Q: What does r²SCAN give for ZrTiCSe (P63mc, no. 186)?
A: The number of electrons in occupied 4p states per Se atom is 4.6 and the barycentre of the filled part of the Se 4p band referenced to the Fermi energy is -4.63 eV.

Q: What does r²SCAN give for YAgAl4Ge2 (R-3m, no. 166)?
A: The number of electrons in occupied 4s states per Ge atom is 1.3, the barycentre of the filled part of the Ge 4s band referenced to the Fermi energy is -9.53 eV, the number of electrons in occupied 4p states per Ge atom is 3.2 and the barycentre of the filled part of the Ge 4p band referenced to the Fermi energy is -3.51 eV.

Task: estimate the r²SCAN result for Y4N2Se2S (C2/m, no. 12).
Answer: number of electrons in occupied 4d states per Y atom 1.6, Y 4d-band center vs. VBM (occupied states) -2.13 eV, number of electrons in occupied 2p states per N atom 4.1, N 2p-band center vs. VBM (occupied states) -1.21 eV, number of electrons in occupied 4p states per Se atom 4.8 and Se 4p-band center vs. VBM (occupied states) -1.92 eV

Q: What does r²SCAN give for Zr2Fe2GeSiC (Cm, no. 8)?
A: The number of electrons in occupied 4p states per Ge atom is 3.1, the barycentre of the filled part of the Ge 4p band referenced to the Fermi energy is -3.95 eV, the number of electrons in occupied 3p states per Si atom is 3.0, the barycentre of the filled part of the Si 3p band referenced to the Fermi energy is -3.97 eV, the number of electrons in occupied 2p states per C atom is 3.4 and the barycentre of the filled part of the C 2p band referenced to the Fermi energy is -4.28 eV.

Task: estimate the r2SCAN+rVV10 result for Ta4S9Cl8 (I4mm).
Answer: number of electrons in occupied 5d states per Ta atom 3.6, number of electrons in occupied 3p states per S atom 4.2, S 3p-band center vs. VBM (occupied states) -4.04 eV, number of electrons in occupied 3p states per Cl atom 5.3 and Cl 3p-band center vs. VBM (occupied states) -3.05 eV

Task: estimate the r²SCAN result for NiSbSe (Pmn21, no. 31).
Answer: number of electrons in occupied 4p states per Se atom 4.5 and barycentre of the filled part of the Se 4p band referenced to the Fermi energy -4.13 eV

Task: estimate the r2SCAN+U+rVV10 result for Ti3TeCl7 (P3m1, no. 156).
Answer: number of electrons in occupied 3p states per Cl atom 5.4 and Cl 3p-band center vs. VBM (occupied states) -3.78 eV

Task: estimate the r²SCAN result for La12Zn5Sn (Immm).
Answer: number of electrons in occupied 5d states per La atom 2.4, barycentre of the filled part of the La 5d band referenced to the Fermi energy -1.12 eV, number of electrons in occupied 4f states per La atom 0.1, barycentre of the filled part of the La 4f band referenced to the Fermi energy -0.77 eV, number of electrons in occupied 3d states per Zn atom 9.9 and barycentre of the filled part of the Zn 3d band referenced to the Fermi energy -7.18 eV

Q: What does r²SCAN give for Sc7Au2Te2 (Imm2, no. 44)?
A: The number of electrons in occupied 3d states per Sc atom is 1.9, the barycentre of the filled part of the Sc 3d band referenced to the Fermi energy is -1.69 eV, the number of electrons in occupied 5d states per Au atom is 9.5, the barycentre of the filled part of the Au 5d band referenced to the Fermi energy is -5.48 eV, the number of electrons in occupied 5s states per Te atom is 1.7 and the barycentre of the filled part of the Te 5s band referenced to the Fermi energy is -12.71 eV.

Task: estimate the r²SCAN result for La2YRhAl3Si2 (Amm2, no. 38).
Answer: number of electrons in occupied 4d states per Rh atom 8.3, barycentre of the filled part of the Rh 4d band referenced to the Fermi energy -2.70 eV, number of electrons in occupied 3p states per Al atom 2.1, barycentre of the filled part of the Al 3p band referenced to the Fermi energy -3.10 eV, number of electrons in occupied 3p states per Si atom 2.9 and barycentre of the filled part of the Si 3p band referenced to the Fermi energy -2.47 eV

Q: What does r2SCAN+rVV10 give for C26H26BrN3O3 (P1, no. 1)?
A: The number of electrons in occupied 2p states per C atom is 2.7, the C 2p-band center vs. VBM (occupied states) is -4.76 eV, the number of electrons in occupied 1s states per H atom is 0.7, the H 1s-band center vs. VBM (occupied states) is -5.03 eV, the number of electrons in occupied 2p states per O atom is 4.4 and the O 2p-band center vs. VBM (occupied states) is -3.78 eV.

Task: estimate the r²SCAN result for Ta4Mn3Ru (Pmmm, no. 47).
Answer: number of electrons in occupied 5d states per Ta atom 3.9, barycentre of the filled part of the Ta 5d band referenced to the Fermi energy -3.32 eV, number of electrons in occupied 3d states per Mn atom 6.0, barycentre of the filled part of the Mn 3d band referenced to the Fermi energy -2.27 eV, number of electrons in occupied 4d states per Ru atom 7.3 and barycentre of the filled part of the Ru 4d band referenced to the Fermi energy -3.92 eV

Q: What does r2SCAN+rVV10 give for selenium disulfide (SeS2) (C2, no. 5)?
A: The number of electrons in occupied 4p states per Se atom is 4.0, the Se 4p-band center vs. VBM (occupied states) is -3.26 eV, the number of electrons in occupied 3p states per S atom is 4.1 and the S 3p-band center vs. VBM (occupied states) is -3.75 eV.

Task: estimate the r²SCAN result for Y3Ga4Si2 (C2/m).
Answer: number of electrons in occupied 3p states per Si atom 2.9 and barycentre of the filled part of the Si 3p band referenced to the Fermi energy -3.75 eV

Q: What does r2SCAN+rVV10 give for Cs3KCu2P2 (Pm, no. 6)?
A: The number of electrons in occupied 5p states per Cs atom is 5.9, the Cs 5p-band center vs. VBM (occupied states) is -10.04 eV, the number of electrons in occupied 3p states per K atom is 6.0, the K 3p-band center vs. VBM (occupied states) is -15.47 eV, the number of electrons in occupied 3d states per Cu atom is 9.8 and the Cu 3d-band center vs. VBM (occupied states) is -2.28 eV.

Q: What does r²SCAN give for V4WMn (P2/m)?
A: The number of electrons in occupied 3d states per V atom is 4.0, the barycentre of the filled part of the V 3d band referenced to the Fermi energy is -1.44 eV, the number of electrons in occupied 5d states per W atom is 5.1, the barycentre of the filled part of the W 5d band referenced to the Fermi energy is -2.37 eV, the number of electrons in occupied 3d states per Mn atom is 5.8 and the barycentre of the filled part of the Mn 3d band referenced to the Fermi energy is -2.26 eV.

Task: estimate the r2SCAN+rVV10 result for C14H18N2O (P-1, no. 2).
Answer: number of electrons in occupied 2p states per C atom 2.9, C 2p-band center vs. VBM (occupied states) -4.99 eV, number of electrons in occupied 1s states per H atom 0.7, H 1s-band center vs. VBM (occupied states) -5.61 eV, number of electrons in occupied 2p states per O atom 4.7 and O 2p-band center vs. VBM (occupied states) -3.50 eV

Q: What does r²SCAN give for FeNiRhZn (F-43m)?
A: The number of electrons in occupied 3d states per Fe atom is 6.5, the barycentre of the filled part of the Fe 3d band referenced to the Fermi energy is -4.00 eV, the number of electrons in occupied 3d states per Ni atom is 8.9, the barycentre of the filled part of the Ni 3d band referenced to the Fermi energy is -2.50 eV, the number of electrons in occupied 4d states per Rh atom is 8.6 and the barycentre of the filled part of the Rh 4d band referenced to the Fermi energy is -3.18 eV.

Q: What does r²SCAN give for CsHgPO4 (Pnma, no. 62)?
A: The number of electrons in occupied 5p states per Cs atom is 6.0, the Cs 5p-band center vs. VBM (occupied states) is -6.19 eV, the number of electrons in occupied 5d states per Hg atom is 9.8, the Hg 5d-band center vs. VBM (occupied states) is -5.08 eV, the number of electrons in occupied 3p states per P atom is 1.1 and the P 3p-band center vs. VBM (occupied states) is -4.67 eV.

Task: estimate the r²SCAN result for NiPtZnAl (P4mm).
Answer: number of electrons in occupied 3p states per Al atom 2.5 and barycentre of the filled part of the Al 3p band referenced to the Fermi energy -4.90 eV

Task: estimate the r²SCAN result for CaAu3Ge2 (C2/m, no. 12).
Answer: number of electrons in occupied 5d states per Au atom 9.7, barycentre of the filled part of the Au 5d band referenced to the Fermi energy -4.92 eV, number of electrons in occupied 4s states per Ge atom 1.7, barycentre of the filled part of the Ge 4s band referenced to the Fermi energy -8.71 eV, number of electrons in occupied 4p states per Ge atom 3.2 and barycentre of the filled part of the Ge 4p band referenced to the Fermi energy -3.54 eV

Q: What does r²SCAN give for Fe6Pd5Au (Immm, no. 71)?
A: The number of electrons in occupied 3d states per Fe atom is 6.5, the barycentre of the filled part of the Fe 3d band referenced to the Fermi energy is -3.18 eV, the number of electrons in occupied 4d states per Pd atom is 9.3, the barycentre of the filled part of the Pd 4d band referenced to the Fermi energy is -3.51 eV, the number of electrons in occupied 5d states per Au atom is 9.6 and the barycentre of the filled part of the Au 5d band referenced to the Fermi energy is -5.42 eV.

Q: What does r²SCAN give for Pd2PtAg (Cmmm, no. 65)?
A: The number of electrons in occupied 4d states per Pd atom is 9.3, the barycentre of the filled part of the Pd 4d band referenced to the Fermi energy is -2.38 eV, the number of electrons in occupied 5d states per Pt atom is 9.0, the barycentre of the filled part of the Pt 5d band referenced to the Fermi energy is -2.86 eV, the number of electrons in occupied 4d states per Ag atom is 9.8 and the barycentre of the filled part of the Ag 4d band referenced to the Fermi energy is -4.17 eV.

Task: estimate the r²SCAN result for La2PtAu3Ga4 (P-4m2).
Answer: number of electrons in occupied 5d states per La atom 2.1, barycentre of the filled part of the La 5d band referenced to the Fermi energy -2.57 eV, number of electrons in occupied 4f states per La atom 0.2, barycentre of the filled part of the La 4f band referenced to the Fermi energy -2.00 eV, number of electrons in occupied 5d states per Pt atom 9.0 and barycentre of the filled part of the Pt 5d band referenced to the Fermi energy -3.30 eV